compound	case	method	distance from Ga to its nearest bonded C neighbour [angstrom]	longest Ga–C bond length [angstrom]	interatomic distance of the Ga-O bond (adsorbate to substrate) [angstrom]	height relative to the topmost heavy atom of the surface before adsorption [angstrom]
HfO₂(1̄11) (monoclinic, hydroxylated, 2.3 terminal OH nm⁻² + 2.3 bridging OH nm⁻²)	Ga atom (bonded to 3 C, and to O of the surface) of intact adsorbed GaEt3, areal coverage of 0.76 per square nanometer	r2SCAN+rVV10	1.99	2.01	2.08	1.8